- Bi₂Sb₂Se₃STe₂ (Pm), atomically thin sheet, 1 layer: PBE+D3(BJ) electron effective mass 0.11 m0
- ZrSn₃Se₃S₅ (P1): r²SCAN+D3(BJ) electron effective mass 0.49 m0
- Mg₂TiGeO₆ (R3): r²SCAN electron effective mass 1.59 m0
- Cd₃ZnSe₄ (Cm): PBEsol electron effective mass 0.06 m0
- BaSr3Cl8 (Pm-3m): PBEsol electron effective mass 0.58 m0
- Al₃In₂Ga₃N₈ (P-4): PBE electron effective mass 0.18 m0
- Sc₂SbAsSe₄Te₂ (Pm): PBE+D3(BJ) electron effective mass 0.55 m0
- Ag₄Pb₂HfSnSe₈ (C2): PBE electron effective mass 0.61 m0
- InSbSeTe₂ (R3m): r²SCAN+D3(BJ) (remark: doubtful) electron effective mass 0.22 m0
- Hf₂TiSi₃O₁₂ (P2): PBE electron effective mass 2.58 m0
- Sn₄Ge₈SeS₃Te₈ (P3m1): RPBE electron effective mass 0.31 m0
- ScInAlGaO₆ (R3): r²SCAN electron effective mass 0.36 m0
- AgSO3F (C2/m): PBE+D3(BJ) electron effective mass 0.56 m0
- MoSTe (R3m), sheet, 1 layer: PBE+D3(BJ) (remark: doubtful) electron effective mass 0.66 m0
- WMoTe₂Se₂ (Pm): LDA (remark: doubtful) electron effective mass 0.52 m0
- Ga₈Se₅Te₂S, atomically thin sheet: r²SCAN electron effective mass 0.20 m0
- YSc₂AlN₄ (Cmmm): PBE (remark: doubtful: the gap is so narrow that the bands may be inverted) electron effective mass 0.27 m0
- BiInS3 (Cm): r²SCAN+D3(BJ) electron effective mass 0.83 m0
- Na₃InCo₂O₆ (C2/m): PBEsol electron effective mass 1.97 m0
- KTlAg₆Se₄ (Cm): PBEsol electron effective mass 0.22 m0
- In2GaAlO6 (R3): vdW-DF-cx electron effective mass 0.23 m0
- 3R-MoS₂ (R3m), atomically thin sheet, 4 layers: non-SCC DFTB+LJ (tight binding) electron effective mass 0.60 m0
- NaInS₂ (R-3m): PBE (remark: doubtful) electron effective mass 0.41 m0
- 1T-HfSe₂ (P-3m1), atomically thin sheet, 4 layers: optB88-vdW electron effective mass 0.35 m0
- BN (Fmm2), atomically thin sheet, 4 layers: r²SCAN+rVV10 electron effective mass 0.41 m0
- Y₂TaNbO₈ (C2): PBE (remark: doubtful) electron effective mass 3.27 m0
- InGaBAlP4 (Pm): PBEsol electron effective mass 0.52 m0
- Na₃LiO₂ (Pn-3m): PBEsol electron effective mass 0.37 m0
- In₃AlP₃Sb (Aem2): PBEsol (remark: doubtful: the gap is so narrow that the bands may be inverted) electron effective mass 0.06 m0
- B3P2As (I-4m2): LDA electron effective mass 0.33 m0
- Al₄As₃P (P-43m): PBE+D3(BJ) electron effective mass 0.37 m0
- SrCaC₂O₆ (Pmc2₁): TPSS electron effective mass 2.65 m0